Al2YCeO6 in Imm2
functional: r²SCAN+U
E(VB) − E(VB−1) in the spin channel of the valence-band maximum: 2.68 eV
absolute energy difference between the majority- and minority-spin VBMs: 2.70 eV

C8H16Au2N8Pt in P-1
functional: r²SCAN+rVV10
bandgap pressure coefficient αP: -258 meV/GPa
calculated band-gap deformation potential dE_g/d ln V: 4.28 eV
calculated logarithmic volume derivative of the minimum direct bandgap: 4.31 eV
bulk modulus: 16.6 GPa

Cd3GeO5 in P4/nmm
functional: r²SCAN
average Bader volume per Cd atom: 15.4 Å^3
average Bader volume per Ge atom: 7.9 Å^3
average Bader volume per O atom: 13.7 Å^3

ZnRh9V2 in P4/mmm
functional: r²SCAN
net spin moment: 0.00 μB per atom

Na6ZnBr8 in Fm-3m
functional: r²SCAN+rVV10
volume: 26.6 Å³/atom

ordered Cs0.5K0.5FeCl4 in C2/m
functional: r²SCAN+U+rVV10
shortest Fe–Cl distance: 2.20 Å
shortest K–Cl distance: 3.16 Å
shortest Cs–Cl distance: 3.46 Å

BaLa2S4 in I-42d
functional: r²SCAN+rVV10
C11: 125 GPa
C12: 40.5 GPa
C13: 33.7 GPa
C33: 132 GPa
C44: 31.7 GPa
C66: 24.9 GPa

adamite-type Co2PO5H
functional: r²SCAN+U
shortest H–O distance: 0.96 Å
shortest P–O distance: 1.54 Å
shortest Co–O distance: 2.02 Å

C4H6Ag2Mo4N6O13 in P-1
functional: r²SCAN+rVV10
C24: -7.1 GPa
C25: 12.2 GPa
C26: -20.8 GPa
C34: -2.5 GPa
C35: 22.8 GPa
C36: -9.5 GPa

VTa2Si6 in C222
functional: r²SCAN
real part of the dielectric function at 633 nm: 21
imaginary part of the dielectric function at 633 nm: 18

Zr3Si in I4/mmm
functional: r²SCAN
ε2^inter(3 eV): 19
ε2^inter(5 eV): 11

Mg2Ir3Sn in P-3m1
functional: r²SCAN
Fermi-level DOS projected onto Ir 5d orbitals (per eV per Ir atom): 0.23
Fermi-level DOS projected onto Sn 5s orbitals (per eV per Sn atom): 0.028
Fermi-level DOS projected onto Sn 5p orbitals (per eV per Sn atom): 0.11